{"compound": "interstitial O near the interface of orthorhombic HfO2(100) on amorphous SiO2", "system": "1.3 Å into the amorphous SiO2 from interface 1, bonded to 1 O + 1 Si at charge 0, bonded to 1 Hf + 1 Si at charge -2", "method": "HSE06", "remark": "one site in one model; a metastable level; this method missed its lab check; includes rebonding", "vertical level above valence band of orthorhombic HfO2 (charge -1 to -2) [eV]": 3.93, "energy gained by relaxing the defect in charge state -2 from the geometry of charge state -1 [eV]": 2.40, "ΔQ = (Σ mi ΔR_i²)^½ between charge states -1 and -2 [amu^½ Å]": 6.1}